r2SCAN on HSE06 geometries run on GaN, lithium–hydrogen complex (Li(Ga)–H(i)), charge 0, spin 1/2, about Cs symmetry, nucleus: Ga with 4 N at 1.94 to 1.95 Å, 3.53 Å from the atom with the most spin finished: ⁶⁹Ga quadrupole coupling constant = -1.37 MHz, local spin population from Voronoi analysis = -0.002 electrons